Calculated properties

Sr2AgO2Br in R-3m, (11-20) surface, 6.0 Å film by hybrid DFT (HSE06) → calculated energy gap 3.14 eV
MnFe₂Pt₂Ni in P4/mmm, Fe-site Ag (site 3 of 3), 1 out of 16 by r2SCAN+rVV10 (remark: not the ground state; doubtful: it includes the strain energy of another functional's geometry) → substitution energy 1.13 eV